Calculations on TlGeTe (space group R-3m, #166) with HSE06 with spin-orbit coupling yield a band gap by HSE06 with spin-orbit coupling of 0.00 eV and an inversion energy by HSE06 (negative if inverted) of -0.90 eV. Calculations on CaMg3Cd2Bi4 (space group P2/m) with HSE06 with spin-orbit coupling yield a band gap by HSE06 with spin-orbit coupling of 0.00 eV and an inversion energy by HSE06 (negative if inverted) of -0.86 eV.